| formula | space group | method | cell volume per atom [Å3/atom] |
|---|---|---|---|
| orthorhombic CsTa7Te4 | Cmmm | r2SCAN+rVV10 | 25.4 |